With r²SCAN, we obtain for aluminum diffusing by the vacancy mechanism in dipalladium silicide (P-62m) (on the Pd sublattice, in a pair with one Pd vacancy) (remark: not checked against measurements) an impurity–vacancy binding energy (positive if attractive) of 0.10 eV.
With RPBE ΔSCF on r2SCAN+rVV10 geometries, we obtain for an F atom (bonded to Ru of the surface; F-surface Ru 2.01 Å) of reacted ClF3 (split into ClF2 (on Ru) and F (on Ru)) on Ru(0001) slab with H adatoms in threefold fcc sites at full monolayer coverage (adsorbate coverage of 0.99 per nm²) (remark: not checked against measurements; other products may be lower) a ΔE_B(F 1s) + Φ(adsorbate-free surface), relative to the average over 3 F bonded to Cl in gaseous ClF₃ of -6.19 eV.
Calculations on the band of the O-H stretch of weakly hydrogen-bonded OH bonded to three La (the lower in wavenumber of 2 such; one mode per cell) at the reacting site before the step O-H* + O-HfCl3* → (O)2HfCl2* + HCl (earlier: HfCl4 binds at O-H and loses Cl as HCl) on hydroxylated h-La₂O₃(0001) (10.0 OH nm⁻²) (cell area 1.2 nm²) with r2SCAN+rVV10 (remark: one of several forms of this termination) yield an average length of the bonds undergoing the stretching vibration of 0.969 angstrom, a Cartesian spring constant between the bonded atoms along the internuclear axis of 46.7 eV/Å² and a HB length (H...Cl) of 2.49 angstrom.
Calculations on an O atom (bonded to 3 Ga; 3.68 Å from the defect) (the lower in coupling of 2 such) at an O vacancy (charge 0; the missing O was bonded to 4 Ga; nearest metals Ga at 2.0 Å, Ga at 2.1 Å, Ga at 2.3 Å, Ga at 2.3 Å and Ga at 3.1 Å) in amorphous Ga2O3 with HSE06 on r2SCAN geometries (remark: such values missed their lab check; a learned potential made the glass) yield a nuclear quadrupole coupling constant C_Q of ¹⁷O of 5.07 MHz.